DFT results

Crystal	Symmetry	Case	Theory	Remark	Result
Hg₆TeS₃Se₂	-	ultrathin sheet, +2.4% equibiaxial in-plane strain	LDA	doubtful	electron affinity (EA) 5.3 eV
Pb6Si3C	R3m	-	PET-MAD-S 1.6 (machine-learned potential)	-	average volume per atom 30 A^3/atom
TlInS	C2/m	-	HSE06	doubtful: it includes the strain energy of another functional's geometry	formation energy per atom -0.3 eV atom⁻¹
CsHgTlCl6	P312	-	PBEsol	-	average volume per atom 34 A^3/atom